{"compound": "*CH3CH2OH → *CH3CH2O + *H on CO*-precovered Ru(0001), 9.8 CO* nm⁻²", "system": "1.02 nm² cell", "method": "harmonic transition-state theory on rev-vdW-DF2", "remark": "this method missed its lab check on clean surfaces' barriers; the barrier may be too high, as the path starts above the reactants' lowest state; any barrier to entering the layer is left out", "log10 of the unblocked reaction probability per gas-surface encounter at 300 °C (no blocking by the layer)": -3.3}